1. Mo2SSe2Te (P3m1), neutral Mo-on-Se antisite (site 1 of 2), 24-atom cell, from the pure elements: LDA (remark: doubtful: it includes the strain energy of another functional's geometry) defect formation enthalpy ΔH_f 4.85 eV
2. Sc4InN5 (R-3m), neutral O interstitial, 30-atom cell, from the pure elements: PBE defect formation enthalpy ΔH_f 0.41 eV